Simulation summary

DFT-r2SCAN predicts that trigonal Fe₉Al₂Ge (P3̄m1) has a heat of formation of -0.1 eV/atom.

PET-OMat-S (machine-learned potential) predicts that orthorhombic TaCoP (Pnma) has a heat of formation of -0.9 eV/atom.

RPA@r²SCAN predicts that tetragonal NbSe (P4/nmm) has a heat of formation of -0.6 eV/atom.

r²SCAN+D3(BJ) gives monoclinic Zr₃Nb₂Se₁₀ (C2/m) a heat of formation of -1.3 eV/atom.